Calculated properties

At the DFT (r2SCAN) level, TaVSb4 (space group Cm) shows a total magnetic moment per atom of 0.00 μB per atom.
According to r2SCAN+rVV10, FrNpTe<sub>2</sub> (space group #194) has a total magnetic moment per atom of 1.00 μB per atom.
According to DFT (r2SCAN), Hf<sub>5</sub>Co<sub>4</sub>Cu (space group #123) has a total magnetic moment per atom of 0.34 μB per atom.
According to r2SCAN+U+rVV10, LiTl2MnCl5 (space group Cmc21) has a total magnetic moment per atom of 0.00 μB per atom.
At the DFT (r2SCAN) level, Ti<sub>3</sub>Ta<sub>2</sub>Al<sub>3</sub> (space group #71) shows a total magnetic moment per atom of 0.00 μB per atom.
At the DFT (r2SCAN) level, TiVWAl (space group #216) shows a total magnetic moment per atom of 0.03 μB per atom.
At the r2SCAN+U level, U2AmO6 (space group P2) shows a total magnetic moment per atom of 1.00 μB per atom.
At the DFT (r2SCAN) level, CoSn-type iron monostannide shows a total magnetic moment per atom of 1.20 μB per atom.
At the DFT (r2SCAN) level, Sr<sub>2</sub>Ca<sub>2</sub>Zn (space group #139) shows a total magnetic moment per atom of 0.00 μB per atom.
According to DFT (r2SCAN), Sr<sub>2</sub>BiAmO<sub>6</sub> (space group #14) has a total magnetic moment per atom of 0.00 μB per atom.
At the DFT (r2SCAN) level, NbNi8RhAl2 (space group P4/mmm) shows a total magnetic moment per atom of 0.14 μB per atom.
At the r2SCAN+rVV10 level, Pu<sub>2</sub>SnCl<sub>8</sub> (space group #12) shows a total magnetic moment per atom of 0.00 μB per atom.
According to DFT (r2SCAN), SnNbF<sub>6</sub> (space group #12) has a total magnetic moment per atom of 0.12 μB per atom.
According to DFT (r2SCAN), Li<sub>2</sub>UZr<sub>2</sub>S<sub>6</sub> (space group #12) has a total magnetic moment per atom of 0.00 μB per atom.
At the r2SCAN+U level, PbMn<sub>2</sub>F<sub>8</sub> (space group #121) shows a total magnetic moment per atom of 0.73 μB per atom.
According to DFT (r2SCAN), TiFe<sub>4</sub>Sn (space group #216) has a total magnetic moment per atom of 1.35 μB per atom.